| Crystal | System | Theory | Remark | Result |
|---|---|---|---|---|
| HfO₂/SiO₂/Si(001) | O atom (bonded to 2 Si at 1.60 to 1.63 Å with an angle of 136°; 4.9 Å from the defect's centre; 1.7 Å into the amorphous SiO2 from the SiO2/HfO2 interface nearest the channel's upper face) at an O vacancy (charge 0; 0.1 Å into the amorphous HfO2 from the SiO2/HfO2 interface nearest the channel's upper face) in a stack | r2SCAN ΔSCF on HSE06 geometries | atoms' shifts narrowly missed their lab check; one small model of the interface; includes a wider rearrangement of the stack; atoms move off their sites | O 1s XPS peak shift on the binding-energy scale, measured from the mean position inside the defect-free amorphous SiO₂ covering the top of the channel -0.11 eV |
| vacuum-separated HfO₂ (011) slab containing 8 cation planes and constructed from the nonpolar orthorhombic structure (space group Pbcn) | indexed on a 4.9 × 5.7 × 5.2 Å cell, with 2 H2O taken up on each face per 38 Å² cell | LDA on r2SCAN+rVV10 geometries | the same calculation in r2SCAN+rVV10 missed its lab check | specific surface energy (mean of both faces, relative to the crystal and free H2O at 0 K) 0.23 J/m2; energy of adsorption on the initially bare film, per H₂O (negative when energetically favoured) -1.952 eV |